* silanol-terminated SiO2 (α-cristobalite, (101) face) with 4.9 single ≡Si–OH sites per nm², O atom (in C12H14O3Y; bonded to O and C; one of 2 alike) of the adsorbed product of the step O-Y(MeCp)2* + O3 → O-Y(MeCp)(MeCpO3)* (earlier: Y(MeCp)3 binds at O-H and loses MeCp as MeCpH), at a coverage of 0.61/nm²: HSE06 ΔSCF on r2SCAN+rVV10 geometries (remark: its lab check passed, but had no case like this; the product may have lower forms; less sure, as electrons probably drifted into a level that the hole pulls down) O 1s binding energy (referenced to the vacuum level of the adsorbate-free surface, calibrated to one measured line) 538.84 eV, binding energy offset of the oxygen 1s photoemission peak from the substrate's own peak 0.89 eV